First-principles data

At the r²SCAN level, VNiSi (#74) shows a resistivity ρ at 300 K of 35.9 μΩ-cm.